Computed values

niobium trialuminide in No. 139, migration of the B interstitial by r2SCAN (remark: not checked against measurements) → classical energy barrier to three-dimensional migration (no ZPE) 2.43 eV, migration energy for three-dimensional diffusion including zero-point energy 2.38 eV
AlTa2C in No. 194, migration of the Cl interstitial by PBEsol on rescaled r2SCAN geometries (remark: not checked against measurements) → classical energy barrier to three-dimensional migration (no ZPE) 6.08 eV, E_m for 3D diffusion (incl. r2SCAN ZPE) 6.09 eV
ruthenia in No. 136, migration of the S interstitial by RPBE on rescaled r2SCAN geometries (remark: not checked against measurements; run without spin, though r2SCAN would give the crystal moments; a lower path may have been missed) → classical energy barrier to three-dimensional migration (no ZPE) 1.39 eV, E_m for 3D diffusion (incl. r2SCAN ZPE) 1.32 eV
tantalum heminitride in No. 162, migration of the Br interstitial by RPBE on rescaled r2SCAN geometries (remark: not checked against measurements; the lowest interstitial has a host atom off its site, which may take a high barrier to reach; in the undisturbed crystal it would dissolve less, bind to vacancies more strongly and perhaps move faster; the small cell strains the interstitial, raising its energy; the small cell strains the saddle, raising its energy; reaching this path from the most stable site may cost more) → classical energy barrier to three-dimensional migration (no ZPE) 2.04 eV, E_m for 3D diffusion (incl. r2SCAN ZPE) 2.04 eV